Calculated properties

MgThBr$_{6}$ in C2/m by HSE06+D3(BJ) → bulk modulus 21 GPa
In$_{4}$GaAs$_{3}$Sb$_{2}$ in R3m, at 3 GPa by DFT-PBEsol (remark: without LO-TO splitting) → highest zone-center phonon 230 cm⁻¹
K$_{5}$AuSb$_{2}$ in R$\bar{3}$m by DFT-PBEsol → calculated smallest direct gap 1.113 eV
TeSe2 in C2/m, -1.5% biaxial strain in the (100) plane by rev-vdW-DF2 → lattice constant a 10.08 Å, lattice constant b 3.902 Å, lattice constant c 5.048 Å, density 5.034 g/cm³, mean distance to the nearest neighbour 2.549 Å, shortest distance from Se to its first shell of neighbours 2.412 Å
CaTiF$_{6}$ in Fm$\bar{3}$m, under uniaxial strain of +2% in the [110] direction by r²SCAN+D3(BJ)-ATM → calculated band gap 5.38 eV
TaNi$_{6}$Sn in P4/mmm, (110)-plane biaxial strain: +2% by DFT-r2SCAN → strain normal to the (110) plane -1.333 %
InScAl$_{6}$N$_{8}$ in P3m1 by DFT-PBEsol → elastic constant C13 109.1 GPa, elastic constant C33 317.5 GPa, elastic constant C44 57.97 GPa, Poisson's ratio (Hill average) 0.307, longitudinal speed of sound in a polycrystal 8.559 km/s, transverse speed of sound in a polycrystal 4.520 km/s
HfNi$_{2}$B$_{2}$ in I4/mmm by SevenNet-l3i5 (machine-learned potential) → shear modulus (Hill average) 99.57 GPa, Young's modulus (Hill average) 257.3 GPa, elastic constant C11 339.4 GPa, elastic constant C12 171.8 GPa, elastic constant C13 142.3 GPa, elastic constant C33 280.3 GPa
CsOsF$_{6}$ in R$\bar{3}$, under uniaxial strain of -3% in the [1$\bar{1}$00] direction by DFT (LDA) → volume 14.6 Å³ per atom
Mg4ZnS4Te in I-4 by DFT-PBEsol → formation energy -1.15 eV per atom
MgInAlTe$_{4}$ in I$\bar{4}$, +2% strain along [100], no Poisson relaxation by DFT-HSE06 → calculated smallest direct gap 2.381 eV
NaLi$_{3}$Sn$_{2}$O$_{6}$ in P1 by mBJ → calculated band gap 4.35 eV
LiIrTe$_{2}$ in P$\bar{3}$m1 by DFT-r2SCAN → volume 22.0 Å³ per atom
BeMg3Te4 in Cm, -1% uniaxial strain along [010] by DFT-r2SCAN → volume 30.6 Å³ per atom
In$_{3}$BP$_{3}$Sb in P3m1 by DFT-r2SCAN → formation energy 0.12 eV per atom
Ag$_{3}$TiF$_{7}$ in R3m, under uniaxial strain of +2% in the [11$\bar{2}$0] direction by DFT-r2SCAN → lowest optical phonon at the zone centre (negative if imaginary) 61.23 cm⁻¹, mean electronic relative permittivity 3.438, long-wavelength refractive index (mean over directions) 1.854
FeCoAl$_{2}$ in Fm$\bar{3}$m, at 10 GPa by DFT (LDA) → calculated band gap 0.00 eV
LiNiP in P4/nmm by DFT-HSE06 (remark: doubtful: it includes the strain energy of another functional's geometry) → formation energy -0.59 eV per atom
V2CGa in P63/mmc by DFT-PBEsol → calculated band gap 0.00 eV
CdZn$_{3}$S$_{2}$Se$_{2}$ in Amm2 by DFT-PBEsol → transverse speed of sound in a polycrystal 2.282 km/s, elastic Debye temperature 271.4 K
InAl$_{6}$N$_{7}$ in R3m, +1% strain along [0001], no Poisson relaxation by DFT-r2SCAN → lowest optical phonon at the zone centre (negative if imaginary) 69.63 cm⁻¹, mean electronic relative permittivity 4.689, long-wavelength refractive index (mean over directions) 2.165
PtPdIn in C2/m, shear strain of +1.8% between the [010] and [001] directions by DFT-PBEsol → lowest optical phonon at the zone centre (negative if imaginary) 73.94 cm⁻¹
Ga$_{5}$P$_{2}$As$_{2}$Sb in I$\bar{4}$m2 by PET-OMat-S (machine-learned potential) → elastic constant C44 46.63 GPa, Poisson's ratio (Hill average) 0.243, Vickers hardness (empirical estimate) 5.616 GPa, longitudinal speed of sound in a polycrystal 4.793 km/s, transverse speed of sound in a polycrystal 2.793 km/s, elastic Debye temperature 320.8 K
LaCoGa$_{3}$ in I4mm by PBEsol+DMFT → largest lasting moment of a d shell in the paramagnet 0.328 μB, largest instantaneous moment of a d shell 1.439 μB, mass enhancement of the quasiparticles 1.315